{"compound": "Zn2SnGeN4", "space_group": "Pc", "method": "WC", "remark": "doubtful: it includes the strain energy of another functional's geometry", "energy of mixing from ZnGeN2 and ZnSnN2 in the Pna21 structure [meV/atom]": 3.489}